Calculated properties

bare Pt(111) surface, tetrakis(dimethylamido)hafnium adsorbed on a full inhibitor layer of acetylacetone (enol) (bound by Hacac → C5H7O2* + ½ H2; 2.4 per nm²), less one molecule per cell,, 1.67 nm² of surface per supercell
functional: transition-state theory on optB88-vdW//r2SCAN+rVV10
remark: not checked against measurements; with estimated vibrations
Arrhenius desorption activation energy of the intact molecule at 250 °C: 1.23 eV
log10 of the rate constant for non-dissociative desorption in s⁻¹ at 150 °C: 4.4
log10 of the rate constant for non-dissociative desorption in s⁻¹ at 250 °C: 7.2
log10 of the rate constant for non-dissociative desorption in s⁻¹ at 350 °C: 9.1

amorphous SiO$_{2}$ surface with an OH density of 4.1 nm⁻², AlCl3 adsorbed on a full inhibitor layer of (dimethylamino)trimethylsilane (bound by SiMe3(NMe2) + H* → SiC3H9* + C2H7N; 2.8 per nm²), less one molecule per cell,, 1.45 nm² of surface per supercell
functional: transition-state theory on ωB97M-V//r2SCAN+rVV10
remark: not checked against measurements; one patch of a glass that a learned potential made; the slab has a lower form; with estimated vibrations
Arrhenius desorption activation energy of the intact molecule at 250 °C: 1.52 eV
log10 of the rate constant for non-dissociative desorption in s⁻¹ at 150 °C: 0.0
log10 of the rate constant for non-dissociative desorption in s⁻¹ at 250 °C: 3.5
log10 of the rate constant for non-dissociative desorption in s⁻¹ at 350 °C: 5.8

amorphous Al$_{2}$O$_{3}$ surface with an OH density of 7.2 nm⁻², tetrakis(tert-butoxo)hafnium adsorbed, 2.22 nm² of surface per supercell
functional: transition-state theory on rev-vdW-DF2//r2SCAN+rVV10
remark: not checked against measurements; includes a surface proton's move; one patch of a glass that a learned potential made; the slab has a lower form
Arrhenius desorption activation energy of the intact molecule at 250 °C: 1.62 eV
log10 of the rate constant for non-dissociative desorption in s⁻¹ at 150 °C: 5.6
log10 of the rate constant for non-dissociative desorption in s⁻¹ at 250 °C: 9.3
log10 of the rate constant for non-dissociative desorption in s⁻¹ at 350 °C: 11.8

clean (100) surface of TiN, tetrakis(dimethylamido)hafnium adsorbed, 1.16 nm² of surface per supercell
functional: transition-state theory on optB88-vdW//r2SCAN+rVV10
remark: not checked against measurements
Arrhenius desorption activation energy of the intact molecule at 250 °C: 2.70 eV
log10 of the rate constant for non-dissociative desorption in s⁻¹ at 150 °C: -8.6
log10 of the rate constant for non-dissociative desorption in s⁻¹ at 250 °C: -2.5
log10 of the rate constant for non-dissociative desorption in s⁻¹ at 350 °C: 1.7
log10 of the rate constant for non-dissociative desorption in s⁻¹ at 450 °C: 4.7

bare Ru(0001) surface, tricarbonyl(1,3-cyclohexadiene)ruthenium adsorbed, 1.01 nm² of surface per supercell
functional: transition-state theory on r2SCAN+rVV10
Arrhenius desorption activation energy of the intact molecule at 250 °C: 4.22 eV
log10 of the desorption prefactor of the molecularly adsorbed species in s⁻¹ at 250 °C: 20.9
log10 of the rate constant for non-dissociative desorption in s⁻¹ at 150 °C: -29.4
log10 of the rate constant for non-dissociative desorption in s⁻¹ at 250 °C: -19.8
log10 of the rate constant for non-dissociative desorption in s⁻¹ at 350 °C: -13.3
log10 of the rate constant for non-dissociative desorption in s⁻¹ at 450 °C: -8.6

amorphous HfO2 with 6.7 OH per nm², trichloro(cyclopentadienyl)hafnium adsorbed, 1.19 nm² cell
functional: transition-state theory on r2SCAN+rVV10
remark: not checked against measurements; one patch of a glass that a learned potential made
Arrhenius desorption activation energy of the intact molecule at 250 °C: 2.27 eV
log10 of the desorption prefactor of the molecularly adsorbed species in s⁻¹ at 250 °C: 19.2
log10 of the rate constant for non-dissociative desorption in s⁻¹ at 150 °C: -7.9
log10 of the rate constant for non-dissociative desorption in s⁻¹ at 250 °C: -2.7
log10 of the rate constant for non-dissociative desorption in s⁻¹ at 350 °C: 0.8
log10 of the rate constant for non-dissociative desorption in s⁻¹ at 450 °C: 3.3

bare W(110) surface, isopropoxodimethylaluminium adsorbed on a full inhibitor layer of (dimethylamino)trimethylsilane (bound by SiMe3(NMe2) → SiC5H14N* + ½ H2; 2.0 per nm²), 1.48 nm² of surface per supercell
functional: transition-state theory on optB88-vdW//r2SCAN+rVV10
remark: not checked against measurements; with estimated vibrations
Arrhenius desorption activation energy of the intact molecule at 250 °C: 0.57 eV
log10 of the rate constant for non-dissociative desorption in s⁻¹ at 150 °C: 10.8
log10 of the rate constant for non-dissociative desorption in s⁻¹ at 250 °C: 12.1
log10 of the rate constant for non-dissociative desorption in s⁻¹ at 350 °C: 13.0

amorphous Si$_{3}$N$_{4}$ surface with 4.3 NH$_{2}$ nm⁻² and 4.3 NH nm⁻², bis(cyclopentadienyl)cobalt adsorbed, 1.16 nm² of surface per supercell
functional: transition-state theory on optB88-vdW//r2SCAN+rVV10
remark: not checked against measurements; one patch of a glass that a learned potential made; the slab has a lower form
Arrhenius desorption activation energy of the intact molecule at 250 °C: 0.71 eV
log10 of the rate constant for non-dissociative desorption in s⁻¹ at 150 °C: 8.3
log10 of the rate constant for non-dissociative desorption in s⁻¹ at 250 °C: 10.0
log10 of the rate constant for non-dissociative desorption in s⁻¹ at 350 °C: 11.1
log10 of the rate constant for non-dissociative desorption in s⁻¹ at 450 °C: 11.8

2×1-reconstructed Si(100) with both atoms of each dimer terminated by one H apiece, bis(2,4-dimethylpentadienyl)ruthenium adsorbed, 1.18 nm² of surface per supercell
functional: transition-state theory on ωB97M-V//r2SCAN+rVV10
remark: not checked against measurements; crowded by its periodic images
Arrhenius desorption activation energy of the intact molecule at 250 °C: 0.62 eV
log10 of the rate constant for non-dissociative desorption in s⁻¹ at 150 °C: 10.0
log10 of the rate constant for non-dissociative desorption in s⁻¹ at 250 °C: 11.4
log10 of the rate constant for non-dissociative desorption in s⁻¹ at 350 °C: 12.4
log10 of the rate constant for non-dissociative desorption in s⁻¹ at 450 °C: 13.0

bare Mo(110) surface, Mo(CO)6 adsorbed on a full inhibitor layer of butanoic acid (bound by nPrCOOH → C4H7O* + O* + ½ H2; 3.9 per nm²), less one molecule per cell,, 1.54 nm² of surface per supercell
functional: transition-state theory on r2SCAN+rVV10
remark: not checked against measurements; it binds more strongly between the inhibitors; rates may be too high at low temperature; with estimated vibrations
Arrhenius desorption activation energy of the intact molecule at 250 °C: 1.03 eV
log10 of the desorption prefactor of the molecularly adsorbed species in s⁻¹ at 250 °C: 20.5
log10 of the rate constant for non-dissociative desorption in s⁻¹ at 150 °C: 8.3
log10 of the rate constant for non-dissociative desorption in s⁻¹ at 250 °C: 10.7
log10 of the rate constant for non-dissociative desorption in s⁻¹ at 350 °C: 12.2

amorphous TiO$_{2}$ surface with an OH density of 4.1 nm⁻², H2O adsorbed on a full inhibitor layer of butylphosphonic acid (bound by BuPO3H2 + OH* → PC4H10O3* + H2O; 3.4 per nm²), 1.46 nm² of surface per supercell
functional: transition-state theory on ωB97M-V//r2SCAN+rVV10
remark: r2SCAN+rVV10 missed its lab check on layers' densities and losses; one patch of a glass that a learned potential made
Arrhenius desorption activation energy of the intact molecule at 250 °C: 0.50 eV
log10 of the rate constant for non-dissociative desorption in s⁻¹ at 150 °C: 10.1
log10 of the rate constant for non-dissociative desorption in s⁻¹ at 250 °C: 11.2
log10 of the rate constant for non-dissociative desorption in s⁻¹ at 350 °C: 12.0
log10 of the rate constant for non-dissociative desorption in s⁻¹ at 450 °C: 12.5